Computed values

Formula & Symmetry & Case & Theory & Remark & Ti-rich equilibrium activation enthalpy of diffusion via V_Ti, with its most stable site as the zero of energy [eV] & Equilibrium activation energy for diffusion by the Ti vacancy mechanism, relative to its most stable site (B-rich limit) [eV] \\
\hline
TiB₂ & P6/mmm & Os impurity, rich limits set by the pure elements or spontaneous vacancies, ignoring other compounds & RPBE on r2SCAN geometries & the same calculation in r2SCAN missed its lab check; may not be converged with the cell's size; this route is in doubt & 9.68 & 6.57 \\